First-principles data

[r2SCAN] tetragonal HgZnSTe [P-4m2] (remark: doubtful: the gap is so narrow that the bands may be inverted): directionally averaged hole effective mass (harmonic mean) = 0.117 m_e
[LDA] Ba2CaWO6 [I4/m], -3% biaxial strain in the (110) plane (remark: doubtful): directionally averaged hole effective mass (harmonic mean) = 2.684 m_e
[optB88-vdW] rhombohedral Y4AlN5 [R-3m]: directionally averaged hole effective mass (harmonic mean) = 0.406 m_e
[PBEsol+D3] GaAlN2 [P3m1], +1% uniaxial strain along [1-100]: directionally averaged hole effective mass (harmonic mean) = 0.601 m_e
[LAK] PbSiCl6 [C2], +2.4% uniaxial strain along [100]: directionally averaged hole effective mass (harmonic mean) = 2.286 m_e
[PW91] tetragonal Ga2Al3Sb5 [I-4m2], at 6 GPa: directionally averaged hole effective mass (harmonic mean) = 0.170 m_e
[r2SCAN] triclinic AgAlPt2F12 [P-1] (remark: doubtful): directionally averaged hole effective mass (harmonic mean) = 7.421 m_e
[GLLB-SC] SnPbO3 [Amm2], -2.4% biaxial strain in the (001) plane: directionally averaged hole effective mass (harmonic mean) = 0.836 m_e
[GLLB-SC] monoclinic Cd3PbS2Se2 [Pm]: directionally averaged hole effective mass (harmonic mean) = 0.977 m_e
[PBEsol] GeSn5N8 [F-43m], +1.5% uniaxial strain along [001] (remark: doubtful: the gap is so narrow that the bands may be inverted): directionally averaged hole effective mass (harmonic mean) = 0.753 m_e
[PBE] rhombohedral Li6SbBi [R-3m], +1% biaxial strain in the (0001) plane, other dimensions held: directionally averaged hole effective mass (harmonic mean) = 0.206 m_e, E_strained − E_unstrained = 1.034 meV per atom, mean in-plane stress σ_∥ (positive = tensile) = 0.869 GPa
[LDA] zinc-blende aluminum phosphide [F-43m], +1.6% biaxial strain in the (001) plane: directionally averaged hole effective mass (harmonic mean) = 0.352 m_e
[PBEsol] orthorhombic ScAlN2 [Pna21], -0.75% biaxial strain in the (100) plane (remark: doubtful): directionally averaged hole effective mass (harmonic mean) = 0.762 m_e
[r2SCAN] monoclinic In2GaYN4 [Pm], +2% uniaxial strain along [001], other dimensions held (remark: doubtful): directionally averaged hole effective mass (harmonic mean) = 0.396 m_e
[PBE] orthorhombic GeHf2O6 [C222] (remark: doubtful): directionally averaged hole effective mass (harmonic mean) = 2.783 m_e
[PBE+D3(BJ)] CuTe2I [P21/c], +4.5% shear strain between [001] and [010] (remark: doubtful: it relaxed to a cell whose proportions differ from the given one's by over 8%): directionally averaged hole effective mass (harmonic mean) = 0.792 m_e, E_strained − E_unstrained = 2.915 meV per atom, shear stress σ_s = 0.706 GPa
[PBEsol] monoclinic LuScSi2S7 [C2], at 8 GPa: directionally averaged hole effective mass (harmonic mean) = 0.483 m_e
[rev-vdW-DF2] alpha-lead(II) oxide, +0.75% biaxial strain in the (001) plane (remark: doubtful): directionally averaged hole effective mass (harmonic mean) = 2.590 m_e
[r2SCAN] monoclinic Sc4Ga3N7 [C2/m]: directionally averaged hole effective mass (harmonic mean) = 0.543 m_e
[r2SCAN] orthorhombic Ba2LaNbO6 [Pmm2] (remark: doubtful): directionally averaged hole effective mass (harmonic mean) = 2.459 m_e
[PW91] Ga2AlAs3 [Cm], -1% uniaxial strain along [100]: directionally averaged hole effective mass (harmonic mean) = 0.099 m_e
[r2SCAN] monoclinic HfZr2SiO8 [Cm] (remark: doubtful): directionally averaged hole effective mass (harmonic mean) = 5.558 m_e
[PBE] rhombohedral ScGaZnO4 [R3m], on the lattice of InGaZnO4 (remark: doubtful): directionally averaged hole effective mass (harmonic mean) = 1.241 m_e
[MS2] rhombohedral Ag3PS3 [R3c]: directionally averaged hole effective mass (harmonic mean) = 0.600 m_e